First-principles data

Q: What does one-shot HSE06 on r2SCAN+rVV10 orbitals and geometries give for a free-standing (112) slab of tetragonal (P42/nmc) ZrO₂ with 8 cation layers (indexed with a = 3.6 Å, b = 3.6 Å, c = 5.2 Å, O adatoms in a peroxo configuration, 1 per 37 Å² cell on each face) (remark: not checked against measurements; the k-mesh can miss a band edge)?
A: The ionisation potential averaged over the two faces is 7.52 eV, the electron affinity E_vac − EC (avg. of both sides) is 2.33 eV and the calculated band-gap energy (counting any surface states) is 5.19 eV.

Task: estimate the HSE06 on r2SCAN+rVV10 geometries result for an unsupported 6-cation-layer (100) slab cleaved from ferroelectric o-Hf₀.₅Zr₀.₅O₂ (Pca21) (polarization along c, alternating Hf and Zr planes, 1 O per 26 Å² cell on each surface replaced by 2 Cl each) (remark: this method missed its lab check; the k-mesh can miss a band edge).
Answer: depth of the bulk valence band maximum below the vacuum level of the positive polar face 9.78 eV and ionisation potential from the bulk valence band maximum at the negatively polarised face 10.11 eV

Task: estimate the r2SCAN+rVV10 result for a free-standing (100) film of 6 cation layers cut from polar orthorhombic (Pca21) HfO2 (polar axis c, 1×2 cell, bare, doped with 2 N for O and 1 O vacancy per 51 Å² cell, dopants in the second cation layer) (remark: not checked against measurements; the k-mesh can miss a band edge).
Answer: E_vac − E_VBM at the surface closest to the dopants 7.48 eV, IE (face away from the dopants) 7.24 eV, E_vac − E_CBM at the surface near the dopants 3.60 eV, electron affinity of the far surface 3.36 eV and calculated band-gap energy (counting any surface states) 3.88 eV